With DFT-HSE06, we obtain for a complex of a substitutional manganese impurity at the gallium site and a substitutional lithium impurity at the gallium site in gallium(III) nitride (charge 0, spin 1, about Cs symmetry, nucleus: Mn with 4 N at 1.71 to 1.84 Å, part of the defect and with the most spin) (remark: transition-metal guests' couplings missed their lab check; the orbital term is left out, and may be large) a smallest-magnitude principal value of the ⁵⁵Mn hyperfine tensor of -27.8 MHz, an intermediate-magnitude principal value of the ⁵⁵Mn hyperfine tensor of -75.1 MHz, a ⁵⁵Mn principal hyperfine coupling constant (largest in magnitude) of -129 MHz and a core-polarization (CP) term of the ⁵⁵Mn isotropic HFCC of -269 MHz.